First-principles data

Compound & Case & Functional & Remark & Lattice thermal conductivity (T = 300 K, boundary mean free path Λb = 20 nm) [W/m-K] & Lattice thermal conductivity (T = 300 K, boundary mean free path Λb = 100 nm) [W/m-K] & Lattice thermal conductivity (T = 300 K, boundary mean free path Λb = 1000 nm) [W/m-K] \\
\hline
zinc-blende carborundum & Sr substituting for Si (Sr_Si), charge state +2, 2 unpaired electrons, free-carrier scattering neglected, defect concentration 1 × 10²⁰ cm⁻³ & HSE06 (partly with r²SCAN force constants) + T-matrix and Boltzmann transport & the same calculation in r2SCAN missed its lab check on dopants that give free carriers; the defect's scattering is probably a little low; leaves out scattering by the defect's spin or reorientation; may not be converged in the phonon mesh; from a small supercell, whose images affect the defect strongly & 29.5 & 62.9 & 98.0 \\